{"formula": "3-layer stack of InSe in AbbA BccB AbbA stacking", "case": "stacking listed bottom to top, anions in uppercase, under an out-of-plane electric field D/ε0, positive pointing up, fixed atomic positions, step = top minus bottom vacuum potential, excluding the drop of the applied field itself", "xc": "LDA", "remark": "not checked against measurements", "potential step at an applied field of -2 V/nm [mV]": -4383.7, "potential step at an applied field of -1 V/nm [mV]": -2190.9, "potential step at an applied field of -0.4 V/nm [mV]": -876.3, "potential step at an applied field of 0 V/nm [mV]": 0.0, "potential step at an applied field of 0.4 V/nm [mV]": 876.3, "potential step at an applied field of 1 V/nm [mV]": 2190.8}
{"formula": "AbA-BcB-stacked parallel H-MoTe₂ bilayer", "case": "stacking listed bottom to top, anions in uppercase, under an out-of-plane electric field D/ε0, positive pointing up, fixed atomic positions, step = top minus bottom vacuum potential, excluding the drop of the applied field itself", "xc": "LDA", "remark": "not checked against measurements", "potential step at an applied field of -2 V/nm [mV]": -2598.5, "potential step at an applied field of -1 V/nm [mV]": -1333.8, "potential step at an applied field of -0.4 V/nm [mV]": -575.2, "potential step at an applied field of 0 V/nm [mV]": -69.4, "potential step at an applied field of 0.4 V/nm [mV]": 436.5, "potential step at an applied field of 1 V/nm [mV]": 1195.0}